{"compound": "F-terminated amorphous HfO₂ (6.7 F nm⁻²)", "system": "reaction MoO2Cl2 → MoO2Cl* + Cl*, A = 1.19 nm² per cell", "method": "optB88-vdW//r2SCAN+rVV10", "remark": "not checked against measurements; one patch of a glass that a learned potential made; the slab has a lower form", "ΔE_rxn (separated reactants → adsorbed products) [eV]": -1.38}
{"compound": "bare ruthenium(0001)", "system": "reaction Hf(MeCp)2Me2 → C14H19Hf* + H* (by C-H scission; Hf(MeCp)2Me2 = dimethylbis(methylcyclopentadienyl)hafnium), A = 1.57 nm² per cell", "method": "r2SCAN+rVV10", "remark": "not checked against measurements", "adsorbed-product state energy with respect to the isolated reactants (with annealing of the surface) [eV]": -3.35}